Crystal; Space group; Case; Functional; Result
CuSi2O5; C2/m, No. 12; -; r2SCAN+U+rVV10; formation energy -2.5 eV per atom
Fe3Al4; C2/m; (10-1) surface; r2SCAN; work function φ 4.3 eV
K3TiS3; Cmce, No. 64; (100) facet; r2SCAN; surface formation energy 0.2 J m⁻²
Sc3Cu5; P-62m, No. 189; -; r2SCAN; V/N 16 Å3/atom
Al5Sb3Te3; I212121, No. 24; (010) facet; r2SCAN+rVV10; surface formation energy 0.7 J m⁻²
CuMg2InS4; I-42m, No. 121; (102) facet; r2SCAN; surface formation energy 0.6 J m⁻²
Cu5CdV2O12; Pn-3, No. 201; -; r2SCAN; V/N 10 Å3/atom
CuZn2NiS4; I-42m; (102) surface; r2SCAN; work function φ 5.8 eV
Hf3V2N6; R-3m, No. 166; -; PBEsol; K0 239 GPa
Pd43Se6; Cmm2, No. 35; -; r2SCAN+rVV10, for its lowest face; "surface energy γ 0.40 J m⁻²; work function 4.80 eV"
SrPtSb-type BaPtAs; -; neutral vacancy on the Ba sublattice (VBa), at the Ba-rich extreme; r2SCAN; defect formation enthalpy ΔHf 4.4 eV
Cs5Cd4As2Te2I3; Pmmm, No. 47; -; HSE06; "calculated Eg (direct) 1.87 eV; calculated band-gap energy (incl. SOC) 1.72 eV"